First-principles data

zinc-blende Ge0.5Si0.5 (F-43m), substitutional Na impurity at the Si site, ordered cell, neutral defect with 1 unpaired spin
functional: hybrid DFT (HSE06)
remark: rough, as its spin state depends on the k-points
minimum sodium–germanium separation within the combined coordination environment of Na and its starting site: 2.67 angstrom
Na–Ge distance for the 2nd to 4th nearest Ge atoms among the neighbors of Na and of its initial site: 2.75 angstrom